DFT results

MnO₂ (No. 84) was studied in r²SCAN+U, where its Pugh ratio (K/G) equals 2.86, its longitudinal sound velocity v_L equals 6.36 km/s, its shear wave velocity equals 3.11 km/s, its average speed of sound equals 3.49 km/s, its Debye characteristic temperature equals 432 K and its minimal lattice thermal conductivity (k_min) equals 1.2 W/m·K.
MnPSe₃ (No. 148) was studied in r²SCAN+rVV10, where its Pugh ratio (K/G) equals 1.64, its longitudinal sound velocity v_L equals 3.42 km/s, its shear wave velocity equals 1.98 km/s, its average speed of sound equals 2.20 km/s, its Debye characteristic temperature equals 229 K and its minimal lattice thermal conductivity (k_min) equals 0.50 W/m·K.
Within DFT-r2SCAN, Co₄LaCaAs₄ (No. 123) (remark: metallic, and in good metals electrons carry most of the heat) is found to have a Pugh ratio (K/G) of 1.79, a longitudinal sound velocity v_L of 4.84 km/s, a shear wave velocity of 2.74 km/s, an average speed of sound of 3.05 km/s, a Debye characteristic temperature of 354 K and a minimal lattice thermal conductivity (k_min) of 0.88 W/m·K.
Ca₂AsP (No. 187) was studied in r²SCAN+rVV10, where its Pugh ratio (K/G) equals 1.47, its longitudinal sound velocity v_L equals 5.67 km/s, its shear wave velocity equals 3.39 km/s, its average speed of sound equals 3.75 km/s, its Debye characteristic temperature equals 382 K and its minimal lattice thermal conductivity (k_min) equals 0.81 W/m·K.
Sr4NTe2 (I4/mmm) was studied in r²SCAN+rVV10 (remark: metallic, and in good metals electrons carry most of the heat), where its Pugh ratio (K/G) equals 2.22, its longitudinal sound velocity v_L equals 3.60 km/s, its shear wave velocity equals 1.91 km/s, its average speed of sound equals 2.14 km/s, its Debye characteristic temperature equals 203 K and its minimal lattice thermal conductivity (k_min) equals 0.42 W/m·K.
Within DFT-r2SCAN, Bi₂SmLi₃ (No. 164) (remark: metallic, and in good metals electrons carry most of the heat) is found to have a Pugh ratio (K/G) of 1.30, a longitudinal sound velocity v_L of 3.44 km/s, a shear wave velocity of 2.12 km/s, an average speed of sound of 2.34 km/s, a Debye characteristic temperature of 244 K and a minimal lattice thermal conductivity (k_min) of 0.52 W/m·K.
Within DFT-r2SCAN, C15 Ir₂Nd (remark: metallic, and in good metals electrons carry most of the heat) is found to have a Pugh ratio (K/G) of 2.44, a longitudinal sound velocity v_L of 4.44 km/s, a shear wave velocity of 2.29 km/s, an average speed of sound of 2.56 km/s, a Debye characteristic temperature of 287 K and a minimal lattice thermal conductivity (k_min) of 0.71 W/m·K.
CdCu₂Gd₂ (No. 127) was studied in DFT-r2SCAN (remark: metallic, and in good metals electrons carry most of the heat), where its Pugh ratio (K/G) equals 2.62, its longitudinal sound velocity v_L equals 3.52 km/s, its shear wave velocity equals 1.77 km/s, its average speed of sound equals 1.99 km/s, its Debye characteristic temperature equals 213 K and its minimal lattice thermal conductivity (k_min) equals 0.51 W/m·K.